Calculated properties

When an In atom (with a share of the trapped electrons; neighbours O at 2.17, 2.28, 2.29 and 2.44 Å; H at 2.02 Å; nearest metal In at 2.80 Å; 2.02 Å from the defect) at an O vacancy with one H 3.6 Å away (charge -1; as H on metal; the missing O was bonded to 2 In and 2 Zn; the metals nearest to the vacant site are In at 1.8 Å, In at 2.1 Å, Zn at 2.3 Å, Zn at 2.4 Å and In at 3.5 Å) in amorphous 1:1:4 indium-gallium-zinc oxide is calculated with LAK on r2SCAN geometries (remark: such values missed their lab check, which had only other elements; a learned potential made the glass; it may ionize in a larger cell; metals trap two of the electrons, and in HSE06 such forms are almost never as stable as charge +1), the C_Q (e²qQ/h) of ¹¹⁵In is -188 MHz and the quadrupolar asymmetry is 0.71.

When the reaction Zr(C2H5)Br3* → ZrBr3* + C2H5* on Al-terminated D023-ZrAl3(110) is calculated with RPBE//rev-vdW-DF2, the reaction barrier measured from the adsorbed reactant is 0.40 eV.

We ran optB86b-vdW on CdI2-type bilayer CaBr2, parallel layers, stacking AbC BcA (sites lettered from the bottom, anions in capitals) (remark: not checked against measurements; sensitive to the choice of valence shells) and found that its total energy referenced to the AbC AbC stacking order is -0.69 meV per unit cell and its interlayer gap Δz between the interfacial atomic planes is 3.143 Å.

When a freestanding HfO2 membrane with (100) faces and 6 cation layers, derived from the polar oIII polymorph (Pca2_1) (polar axis c, 1×2 cell, bare, doped with 1 Ca for Hf and 1 O vacancy per 51 Å² cell, dopants in the outermost cation layer) is calculated with r2SCAN on r2SCAN+rVV10 geometries (remark: the same calculation in r2SCAN+rVV10 missed its lab check; the doped film is only metastable; the doped film is only metastable with the dopants in the middle; includes a rearrangement of a face with the dopants in the middle), the Ca segregation energy relative to the film center, negative when favorable is -1.415 eV per Ca.

We ran hybrid DFT (HSE06) on a defect pair of a Si-for-Al substitution and a Mg-for-Al substitution in alpha-Al2O3 (space group #167) (in its lowest form at each charge) (remark: the supercell may bias an open shell's anisotropy; not checked against measurements) and found that its lowest eigenvalue of the elastic dipole tensor in charge state +1, with the Fermi level at the VBM (positive for lattice expansion) is 0.8 eV, its elastic dipole tensor, middle principal component, q = +1, EF at VBM, positive if the defect expands the lattice is 2.5 eV and its largest elastic dipole eigenvalue at charge +1, Fermi energy at the valence-band maximum (positive if the lattice expands) is 8.8 eV.

We ran r2SCAN+rVV10 on Se_S–V_S complex with both defects in the same S plane of free-standing monolayer 2H-MoS2 (remark: not checked against measurements) and found that its neutral defect formation energy (solid selenium and α-sulfur references) is 3.32 eV.

We ran PBEsol on rescaled r2SCAN geometries on interstitial O in NbC (space group Fm-3m) (another low site, O takes a site of C and pushes that atom out, O next to 6 Nb and 1 C, host C displaced off the lattice sites, 0.36 Å from the nearest ideal C site) (remark: not checked against measurements) and found that its E − E_ref (no ZPE, ref. = most stable site in r2SCAN, with O adjacent to 6 Nb + 1 C and host C moved off-lattice) is 0.27 eV.

We ran ωB97X-D3(BJ) on the product complex for the gas-phase ligand-exchange reaction InH2F + BH3 → InH3 + BH2F (singlet) and found that its interatomic distance R(In-F) for the bond cleaved during the reaction is 2.19 Å, its indium-fluorine bond order from Mayer analysis for the bond that the reaction breaks is 0.30, its interatomic distance R(B-H) for the bond cleaved during the reaction is 1.33 Å, its boron-hydrogen bond order from Mayer analysis for the bond that the reaction breaks is 0.61, its In-H internuclear distance for the bond formed in going from reactants to products is 1.93 Å and its Mayer bond index of the In-H bond that the reaction creates is 0.36.

We ran r2SCAN on HSE06 geometries on a defect pair of a missing Al atom and a Ge-for-Al substitution in wurtzite AlN (charge 0, spin 1, about C1 symmetry, nucleus: Al with 4 N at 1.87 to 1.91 Å, 4.6 Å from the atom with the most spin) and found that its ²⁷Al quadrupolar coupling constant is 4.74 MHz and its integrated spin magnetization in the atom's Voronoi volume is -0.002 electrons.

We ran ωB97M-V/SMD//B3LYP-D4 on the intermediate in the aqueous oxidation of the Si-Si bond of Si(SiH3)3-SiH3 (a cluster model of silicon) by H2O2 with NH3 (3 further explicit waters, etchant at 1 mol/L, its parts already together, multistep oxidation; at this point: with the bond whole) and found that its Si–Si(leaving group) Wiberg bond index is 0.94, its central Si atomic charge (IAO) is -0.20 e and its IAO partial charge of the leaving silicon atom is 0.54 e.

When an O atom (neighbours In at 2.14 Å (which has 6 O), In at 2.17 Å (5 O), In at 2.20 Å (6 O), In at 2.46 Å (6 O); 3.7 Å from the defect) at an O vacancy holding one H (charge -1; as H on metal; the missing O was bonded to 3 In; nearest metals In at 1.7 Å, In at 2.0 Å, In at 2.3 Å, In at 2.9 Å and Zn at 3.4 Å) in a-In-Zn-O (cation ratio In:Zn = 5:1) is calculated with DFT (r2SCAN) (remark: not checked against measurements; a learned potential made the glass; the structure isn't a minimum in HSE06; it may ionize in a larger cell; metals trap two of the electrons, and in HSE06 such forms are almost never as stable as charge +1; without the cell's charged background, about 0.2 eV higher per unit of positive charge; with the core hole its sign may differ), the initial-state O 1s core-level shift (CLS) from the mean O binding energy in the defect-free film is -0.31 eV and the initial-state oxygen 1s core-electron binding energy minus that of the same atom without the defect is -0.58 eV.

We ran r2SCAN+rVV10 on a loss peak (mostly the antisymmetric C-H stretch of CH3 bonded to N; the higher in wavenumber of 2 such) in the infrared difference spectrum (after less before, reacting groups only, field normal to the surface, 20 cm-1 line width) of the step O-H* + O-SiMe2(NMe2)* → (O)2SiMe2* + HNMe2 (earlier: SiMe2(NMe2)2 binds at O-H and loses NMe2 as HNMe2) on amorphous InGaZnO4 with 6.9 OH per nm² (1.2 nm² cell) (remark: not checked against measurements; one small patch, and a learned potential made the glass; the product may have lower forms) and found that its decrease in IR intensity per cell (single-line equivalent, matched by peak height) is 2.9 km/mol.

When a C atom (bonded to H and 2 C; one of 3 alike) of intact adsorbed pyridine on amorphous Si3N4 with 4.3 F and 4.3 NH per nm² (coverage 0.86 per nm²) is calculated with r2SCAN on r2SCAN+rVV10 geometries (remark: one small patch, and a learned potential made the glass; the surface is metastable, as it has a lower form; less sure, as electrons probably drifted into a level that the hole pulls down), the C Bader charge (core-hole state, incl. hole charge) is -1.22 e and the change in adsorbate Bader electron population from the ground state to the core-hole state (overestimates electron transfer) is 0.24.

When a Xe atom (bonded to 2 F) of intact adsorbed XeF2 on bare anatase TiO2(101) (coverage 0.86 per nm²) is calculated with HSE06 ΔSCF on r2SCAN+rVV10 geometries (remark: not checked against measurements; at best metastable, as a reacted form is lower; less sure, as electrons probably drifted into a level that the hole pulls down), the ΔEB(Xe 3d5/2) relative to Xe bound to 2 F in XeF2(g) is -1.08 eV.

When Si at the Rh(111)/TiN(001) coincidence interface (one solute atom per 1.00 nm², matched at 16:11 surface cells, rotated by 4.3°, TiN strained by 2.4% and -0.8%) is calculated with DFT (PBEsol) (remark: the same calculation in r2SCAN missed its lab check; an idealized interface, with no sites tried inside the TiN), the Rice-Wang embrittlement energy per solute atom, signed negative for embrittlers and positive for cohesion enhancers, solute ending up on the TiN fracture surface is 2.65 eV.

When CH3CCH3* dissociating to CH3CCH2* + H* on Al/Cu-terminated θ-CuAl2(101) is calculated with r2SCAN+rVV10//rev-vdW-DF2 (remark: the same calculation in rev-vdW-DF2 missed its lab check), the reaction barrier measured from the adsorbed reactant is 0.93 eV.